- Hf3PtSe8 [C2/m]: r2SCAN+D3(BJ) E_f -1.23 eV/atom
- Sc3Au2AlZn3 [Cm]: MACE-MPA-0 (machine-learned potential) E_f -0.56 eV/atom